Calculated properties

At the r2SCAN level, LaPd5In2 [Immm] shows a distance between the nearest palladium and indium atoms of 2.67 Å and a distance between the nearest lanthanum and palladium atoms of 2.89 Å.
At the r2SCAN level, the 151Eu Mössbauer spectrum of Eu2CN2F2 [P-3m1] shows a Eu isomer shift relative to EuF3 of -13.4 mm/s, a europium nuclear quadrupole coupling e²Qq of 9.49 mm/s, an electric field gradient Vzz at Eu of 7.55 ×10²¹ V/m² and an asymmetry parameter of the electric field gradient at Eu of 0.00.
According to r2SCAN, triclinic WO3 [P-1] has a bulk/shear modulus ratio of 0.98, a longitudinal speed of sound of 3.72 km s⁻¹, a transverse sound velocity of 2.45 km s⁻¹, an average acoustic velocity of 2.68 km s⁻¹, a Debye temperature (ΘD) of 337 K and a κ_min of 0.85 W m-1 K-1. Measurements on WO3 (phase not stated) find a Debye temperature of 380 K (1 to 55 K, calorimetric, heat capacity).
According to r2SCAN, La3AgZn3 [Imm2] has a 5d-projected electron count per La site in the occupied bands of 2.6, a normalized first moment of the occupied La 5d projected density of states about EF of -1.52 eV, a 4f-projected electron count per La site in the occupied bands of 0.1, a normalized first moment of the occupied La 4f projected density of states about EF of -1.08 eV, a 4d-projected electron count per Ag site in the occupied bands of 9.7 and a normalized first moment of the occupied Ag 4d projected density of states about EF of -5.28 eV.